Simulation summary

HSE06 gives the (11-20) facet of trigonal Mg2HgZnS4 (P3m1, #156) (6.0 Å thin film) an ionisation energy of 6.56 eV.
r²SCAN predicts that the (11-20) surface of CaMg2AsSb (P3m1) (11.2 Å film) has an ionisation energy of 4.55 eV.
r²SCAN predicts that the (010) facet of monoclinic BaLaCuS3 (P21/m, #11) (6.1 Å thin film) has an ionisation energy of 3.93 eV.
LDA predicts that a two-dimensional structure of rhombohedral Sn2HfSiO6 (R3, #146) (3 monolayers) (remark: doubtful) has an ionisation energy of 4.80 eV.